Compound & Case & Method & Remark & Relative energy of the initial state (zero: separated neutral dangling bond and HF gas molecule) [eV] & Transition-state energy relative to the isolated neutral dangling bond and gas-phase HF [eV] & Final-state energy, E_FS, with the bare neutral dangling bond and HF in the gas phase as the energy zero [eV] \\
\hline
Si dangling bond back-bonded to three C atoms near the interface of SiO2 on the polar faces of 4H-SiC (model 3) & 0.6 Å into the 4H-SiC from interface 1, the Si face, (0001), of 4H-SiC against SiO2, total charge 0, reaction: Si• + HF → Si-F + H & r²SCAN+rVV10 & one path at one site in one model; the released atom ends up bonded, not free; not checked against measurements & -0.42 & 0.61 & -3.10 \\